* SrCaAuN (space group Cmcm), (001)-oriented surface, 9.8 Å film: HISS (remark: doubtful: it includes the strain energy of another functional's geometry) surface energy per unit area 0.57 J/m2
* V<sub>2</sub>S<sub>3</sub> (space group R-3c), (10-11)-oriented surface, 9.3 Å film: LDA (remark: doubtful: it includes the strain energy of another functional's geometry) surface energy per unit area 1.47 J/m2
* Ti4GeSi (space group P4/mcc), (101) surface, 3.9 Å film: HSE06 (remark: doubtful: it includes the strain energy of another functional's geometry) surface energy per unit area 2.14 J/m2
* RhGe<sub>4</sub> (space group P3<sub>1</sub>21), (10-10)-oriented surface, 3.6 Å film: HSE06 (remark: doubtful: it includes the strain energy of another functional's geometry) surface energy per unit area 1.02 J/m2